Simulation summary

[r2SCAN meta-GGA] amorphous InGaZnO4, In atom (neighbours O at 2.15, 2.15, 2.19, 2.19, 2.23 and 2.24 Å; nearest metal Ga at 2.96 Å; 4.83 Å from the defect) at an O vacancy (charge +1; the missing O was bonded to 1 In, 1 Ga and 1 Zn; nearest metals Ga at 1.7 Å, Zn at 2.1 Å, In at 2.2 Å, Zn at 2.8 Å and Zn at 3.0 Å) (remark: a learned potential made the glass; this form is never the stable one in HSE06): s-channel spin population in the atom's projector augmented-wave sphere = 0.001 electrons, p-electron spin moment of the atom within its PAW sphere = 0.001 electrons, on-site d spin population (PAW sphere) = 0.001 electrons